Calculated properties

## MnInCa₃O₆ in C2/c
r2SCAN results
net magnetic moment: 0.36 μB/atom